Computed values

Within r2SCAN on HSE06 geometries, Ga on Si's site next to P on Si's site in alpha-quartz SiO2 (P3221) (charge -1, spin 1/2, about C1 symmetry, nucleus: O with 1 P at 1.60 Å and 1 Si at 1.61 Å, 1.6 Å from the atom with the most spin) (remark: this charge is never the stable one) is found to have a ¹⁷O quadrupole coupling constant of -7.39 MHz and a Voronoi atomic spin population ρ of 0.025 electrons.
A substitutional nitrogen impurity at the oxygen site (N_{O}) in m-HfO₂ (charge 0, spin 1/2, on the O site with 3 Hf at a mean 2.08 Å, about C1 symmetry, nucleus: O with 3 Hf at 2.05 to 2.13 Å, 2.79 Å from the atom with the most spin) was studied in r2SCAN on HSE06 geometries (remark: this charge is never the stable one), where its ¹⁷O quadrupole coupling constant equals -0.45 MHz and its Voronoi atomic spin population ρ equals 0.031 electrons.